Computed values

DFT-r2SCAN run on AlCu (C2/m), F interstitial, cell_angle_beta 125 (remark: not checked against measurements) finished: relative formation energy of F (most stable site = 0) under extreme Cu-rich conditions, at which a native defect forms at no energy cost = 0.14 eV, relative formation energy of F (most stable site = 0) under extreme Al-rich conditions, at which a native defect forms at no energy cost = 0.59 eV, formation energy relative to the most stable F site, at the midpoint of the chemical potential range = 0.36 eV
DFT-r2SCAN run on Mo3Si (Pm-3n), off-center F on Si's site (remark: not checked against measurements) finished: relative formation energy of F (most stable site = 0) under extreme Mo-rich conditions, at which a native defect forms at no energy cost = 0.00 eV, relative formation energy of F (most stable site = 0) under extreme Si-rich conditions, at which a native defect forms at no energy cost = 3.03 eV, formation energy relative to the most stable F site, at the midpoint of the chemical potential range = 1.08 eV